First-principles data

harmonic transition-state theory on r²SCAN+rVV10//rev-vdW-DF2 predicts that the splitting of cyclo[C(CH2CH3)CHCH(O)CHCH] into an ethylcyclopentadienyl ligand and atomic oxygen (all adsorbed) on the (10-11) face of ruthenium (remark: the same calculation in rev-vdW-DF2 missed its lab check on barriers) has a log10 of the forward rate constant in s⁻¹ at 200 °C of 6.4, a log10 of the forward rate constant in s⁻¹ at 300 °C of 7.7, a log10 of the forward rate constant in s⁻¹ at 400 °C of 8.6 and a log10 of the reverse rate coefficient in s⁻¹ per surface site at 300 °C, for unit coverages of the reacting species of -4.7.
harmonic transition-state theory on optB88-vdW//rev-vdW-DF2 gives the dissociation of adsorbed MoCl into adsorbed Mo and Cl on Mo(110) (remark: the same calculation in rev-vdW-DF2 missed its lab check on barriers) a log10 of the forward rate constant in s⁻¹ at 200 °C of 11.7, a log10 of the forward rate constant in s⁻¹ at 300 °C of 11.9, a log10 of the forward rate constant in s⁻¹ at 400 °C of 12.0 and a log10 of the reverse rate coefficient in s⁻¹ per surface site at 300 °C, for unit coverages of the reacting species of 9.6.